Computed values

r²SCAN+rVV10 run on C12H23PSe [P-1] finished: hole mass (at 14° from a) = 13 m_e, hole mass (at 18° from c) = 29 m_e
r²SCAN run on orthorhombic ZrTaCo [Fmmm, no. 69] finished: elastic constant (C44) = 30.2 GPa, elastic constant (C55) = 58.6 GPa, elastic constant (C66) = 41.6 GPa
r²SCAN run on orthorhombic LaPtIn [Pnma, no. 62] finished: states at the Fermi level per eV per atom of its element (La 5d) = 0.68, states at the Fermi level per eV per atom of its element (La 4f) = 0.081, states at the Fermi level per eV per atom of its element (Pt 5d) = 0.15, states at the Fermi level per eV per atom of its element (In 5s) = 0.048, states at the Fermi level per eV per atom of its element (In 5p) = 0.38
r²SCAN run on Ba6Ca6Mg(CO3)13 [R3] finished: electron mass (in the ab plane) = 2.2 m_e, electron mass (along c) = 5.9 m_e